Q: What does DFT (r2SCAN) give for Hf₉Si₈N₁₆ in #12?
A: The formation energy is -1.38 eV/atom.

Task: estimate the r²SCAN+rVV10 result for RbSr₃N₈ in #129.
Answer: formation energy -0.57 eV/atom

Task: estimate the DFT (r2SCAN) result for Ti₄Sn₂O₉ in #150.
Answer: formation energy -2.73 eV/atom

Q: What does r²SCAN+rVV10 give for LiZnGaSi₃S₃ in #10?
A: The formation energy is -0.72 eV/atom.

In the lab, LaNi3 (R-3m) shows a formation enthalpy of -84.1 kJ/mol.
Q: What does r²SCAN+rVV10 give for LaNi₃ in #166?
A: The formation energy is -0.26 eV/atom.

Q: What does r²SCAN+rVV10 give for BiGe₄Te₅ in #71?
A: The formation energy is 0.00 eV/atom.

Task: estimate the DFT (r2SCAN) result for Sc4As3Se in I4/mmm.
Answer: formation energy -1.70 eV/atom

Task: estimate the SCAN result for Cu₃O in #162.
Answer: formation energy -0.27 eV/atom

Task: estimate the r²SCAN+U result for Ca₆VMo₅O₂₄ in #2.
Answer: formation energy -2.63 eV/atom

Task: estimate the DFT (r2SCAN) result for NiIr₂Sn₃ in #65.
Answer: formation energy -0.21 eV/atom

Q: What does r²SCAN+rVV10 give for LuAg₃Sb₂S₆ in #146?
A: The formation energy is -0.61 eV/atom.

Task: estimate the r²SCAN+U+rVV10 result for CrRuCl6 in R3.
Answer: formation energy -1.07 eV/atom

Q: What does DFT (r2SCAN) give for YCuZn₂O₄ in #164?
A: The formation energy is -2.08 eV/atom.

Q: What does r²SCAN+rVV10 give for MgIn₉ in #166?
A: The formation energy is -0.02 eV/atom.

Q: What does DFT (r2SCAN) give for Tl₄Ru₆O₁₉ in #146?
A: The formation energy is -0.95 eV/atom.

Task: estimate the DFT (r2SCAN) result for NaLiCaI₄ in #62.
Answer: formation energy -1.60 eV/atom

Q: What does r²SCAN+rVV10 give for AlIrI₂Br₄ in #15?
A: The formation energy is -0.75 eV/atom.

Task: estimate the DFT (r2SCAN) result for LaPd₂Pb in #51.
Answer: formation energy -0.77 eV/atom

Q: What does r²SCANh give for AgBi8Sc7(BO3)16 in P-1?
A: The formation energy is -2.51 eV/atom.

Q: What does hybrid DFT (HSE06) give for ordered Ga₀.₅Al₀.₅N in #115?
A: The formation energy is -1.01 eV/atom.

Q: What does DFT (r2SCAN) give for Li₁₀Mg₉Ta₄O₂₄ in #1?
A: The formation energy is -2.84 eV/atom.

Task: estimate the r²SCAN+rVV10 result for Ba₃Pt₂Te in #194.
Answer: formation energy -1.14 eV/atom

Task: estimate the DFT (r2SCAN) result for HfTa₂C₂ in #186 (spin-paired calculation).
Answer: formation energy -0.79 eV/atom

Task: estimate the DFT (r2SCAN) result for ordered Rb₀.₅Li₀.₅O in #12.
Answer: formation energy -1.36 eV/atom